formula; symmetry; theory; bulk modulus K [GPa]
monoclinic La-Pt-Ga compound La2PtGa2; C2/m; r²SCAN; 66
HfTa5B4; P4/m; r²SCAN; 250